Simulation summary

With r²SCAN+U, we obtain for MgMn3O7 [R-3] an elastic constant (C11) of 324 GPa, an elastic constant (C12) of 84.2 GPa, an elastic constant (C13) of 49.3 GPa, an elastic constant (C33) of 109 GPa, an elastic constant (C44) of 7.6 GPa and an elastic constant (C14) of 0.1 GPa.

Calculations on RbPuTe2 [R-3m] with r²SCAN+rVV10 yield an electrons per atom (filled shells, Rb 4p) of 6.0, a band centre from the valence band top (filled shells, Rb 4p) of -11.86 eV, an electrons per atom (filled shells, Pu 6d) of 2.1, an electrons per atom (filled shells, Pu 5f) of 5.3, a band centre from the valence band top (filled shells, Pu 5f) of -1.26 eV and an electrons per atom (filled shells, Te 5s) of 1.7.

With r2SCAN, we obtain for Ti4AlC2 [Cmcm] a shear modulus of 116 GPa, a Young's modulus of 283 GPa, a Poisson ratio of 0.22, a density of 4.36 g/cm³, a hydrostatic bulk modulus of 169 GPa and a universal anisotropy index of 0.33.

Calculations on TlMgMnCl5 [C2/c] with r²SCAN+U+rVV10 yield a formation energy of -1.67 eV per atom.